First-principles data

1. LiMg2Ag2 (space group Cmcm): r2SCAN meta-GGA majority-minus-minority spin polarisation of the current 0.00 %, min. plasma freq. over all directions 6.76 eV, highest Drude plasma frequency along any direction 7.48 eV, resistivity–mean free path product 10.5 10⁻¹⁶ Ω m², resistivity times electron mean free path along the axis where the product is smallest 9.6 10⁻¹⁶ Ω m², resistivity scaling figure of merit ρ0 × λ (worst axis) 12.0 10⁻¹⁶ Ω m²
2. orthorhombic Sc2HfO5 (space group Pnma): r2SCAN meta-GGA (remark: without LO-TO splitting) maximum zone-center phonon frequency (no LO-TO splitting) 729 cm^-1
3. cubic Mg3HgTe4 (space group P-43m): an optimally tuned hybrid with spin-orbit coupling calculated bandgap energy 2.15 eV
4. HfZrO (space group P21/c): r2SCAN meta-GGA shear modulus μ 105 GPa, tensile modulus 263 GPa